Simulation summary

When a Si dangling bond (backed by two Si and one O) with As in place of the Si near the interface of HfO2/SiO2 on Si(001) (0.6 Å beneath the top (001) surface of Si in contact with SiO$_2$, interface 1) is calculated with HSE06 (remark: one site in one model; not checked against measurements), the passivation reaction energy (negative if exothermic) exchanging atoms with grey As and Si (Fermi level at mid-gap of Si) is -0.06 eV.